formula & symmetry & system & functional & remark & ⁹Be hyperfine tensor principal value of least absolute size [MHz] & intermediate-magnitude principal ⁹Be hyperfine value [MHz] & principal ⁹Be hyperfine coupling largest in magnitude [MHz] \\
\hline
bixbyite In2O3 & Ia-3 & Be-on-In substitution (Be_{In}), charge +1, spin 1, on the In site with 6 O at a mean 2.19 Å, about C1 symmetry, nucleus: Be with 3 O at 1.59 to 1.66 Å, part of the defect, 2.95 Å from the atom with the most spin & DFT-HSE06 & a lower, rearranged state exists & 0.24 & 0.31 & 0.85 \\